Computed values

Compound  Symmetry  System  Method  Formation enthalpy [eV]
MgCu2Zn4  I4/mmm, tetragonal  neutral zinc monovacancy (V_Zn), pure-element reservoirs, 28-atom supercell  DFT-PBEsol  0.5